uncovered W(110) vs. NH$_2$/NH-terminated amorphous Si$_3$N$_4$ (4.3 and 4.3 per nm² respectively), initial uptake of MoCl5 after the inhibitor benzaldehyde (100 Pa; a full layer wherever it stays), precursor at 10 Pa by transition-state theory on rev-vdW-DF2//r2SCAN+rVV10 (no better than guessing on published processes) (remark: this method missed its lab check on sticking probabilities; first steps on ideal surfaces, not a film's selectivity; one patch of a glass that a learned potential made; the slab has a lower form; this approach missed its lab check on selectivity; uptake on Si3N4 may be too high; uptake on W(110) may be too high) → log10 of the uptake rate on W(110) over that on Si3N4 (250 °C) -0.6